Calculated properties

| Compound | System | Functional | Remark | Result |
|---|---|---|---|---|
| amorphous In-Ga-Zn oxide (In:Ga:Zn = 3:2:1) | Ga atom (bonded to 4 O; 2.79 Å from the defect) at interstitial H (charge -1; as a hydroxyl; nearest metals Ga at 2.4 Å, In at 2.7 Å, Ga at 2.8 Å, Ga at 3.0 Å and Ga at 3.0 Å) | LAK on r2SCAN geometries | such values missed their lab check; a learned potential made the glass; metals trap two of the electrons, and in HSE06 such forms are almost never as stable as charge +1; the sign means little, as η is near 1 | ⁷¹Ga quadrupole coupling constant (C_Q) 12.5 MHz |
| five-coordinate site of ScF3(100) | reaction Sc* + 3 F* + 2 SiI4(g) → Sc vacancy + ScFI2(g) + 2 SiFI3(g) at a top Sc atom (originally bonded to 5 F), periodic surface cell, 1.62 nm² in area | rev-vdW-DF2//r2SCAN+rVV10 | r2SCAN+rVV10 missed its lab check on which materials etch; includes a rearrangement of the surface; the vacancy's form may be peculiar to r2SCAN+rVV10 | ΔE_rxn per atom removed (overall reaction) 4.58 eV |
| aqueous Si-O scission with HF as the etching species (SiF3-OSiH3 cluster for SiO2) | 2 additional explicit water molecules, 1 M etchant, associative mechanism | PBE0-D3(BJ)/SMD//B3LYP-D4 | this method missed its lab check; the change with temperature is unreliable | common logarithm of the transition-state theory (TST) rate per bond per second in 1 molar etchant at 80 °C 3.4 |
| Si–Cl bond-breaking reaction of Si(SiH3)3–Cl, a cluster model for Si following halogen-based etching, with OH⁻(aq) | no further explicit waters, etchant at 1 mol/L, direct path with no adduct | DLPNO-CCSD(T)/CBS//B3LYP-D4 plus ωB97M-V/SMD solvation | this method missed its lab check; with so few waters the separated reactants lie too high, so the etchant seems too reactive | complexation free energy at 25 °C (reactant complex minus separated reactants) 19.0 kJ/mol; free energy of the product complex with respect to the isolated reactants at 25 °C -121.9 kJ/mol |
| non-crystalline In-Ga oxide of metal composition In:Ga = 1:2 | O atom (bonded to 2 In and 1 Ga at 1.77 to 2.11 Å), non-defective cell, melt-quench realization 7 | LAK on r2SCAN geometries | such values missed their lab check; a learned potential made the glass; the sign means little, as η is near 1 | ¹⁷O quadrupole coupling C_Q (eQV_zz/h) -4.01 MHz |
| non-crystalline Ga-Zn oxide of metal composition Ga:Zn = 5:1 | Ga atom (bonded to 4 O; 2.32 Å from the defect) at an O vacancy with two H 2.7 and 4.2 Å away (charge +2; as one H on metal and a hydroxyl; the missing O was bonded to 3 Ga; the metals nearest to the vacant site are Ga at 2.0 Å, Ga at 2.1 Å, Ga at 2.4 Å, Ga at 2.8 Å and Ga at 3.4 Å) | LAK on r2SCAN geometries | such values missed their lab check; a learned potential made the glass | ⁷¹Ga quadrupole coupling constant (C_Q) -14.7 MHz |
| bare hexagonal La2O3(0001) | C atom (in C3H9Si; bonded to 3 H and Si; one of 3 alike) of reacted SiMe3Cl (split into C3H9Si (on O) and Cl (on La)), coverage 0.83 per nm² | HSE06 ΔSCF on r2SCAN+rVV10 geometries | not checked against measurements; other products may be lower; a little less sure, as it converged slowly | shift of the carbon 1s binding energy from that of carbon bonded to 3 H and one Si in trimethylsilyl chloride vapour -1.12 eV |
| gas-phase oxidative addition Ir(EtCp)(CO) + CH4 → IrH(EtCp)(CH3)(CO) | - | ωB97X-D3(BJ) | - | C–H distance in the product (broken bond) 2.40 angstrom; C–H Mayer bond order in the product (broken bond) 0.03; Ir–C internuclear separation for the product's new bond 2.10 angstrom; Ir-C Mayer BO (bond formed, product) 0.91; Ir–H internuclear separation for the product's new bond 1.58 angstrom; Ir-H Mayer BO (bond formed, product) 0.88 |